Calculated properties

Calculations on cesium peroxide (Immm) with G0W0 with spin-orbit coupling yield a computed Eg of 4.0 eV.

With DFT-PBEsol, we obtain for the titanium nitride Ti₄N₅ (I4/m) a computed Eg of 0.0 eV.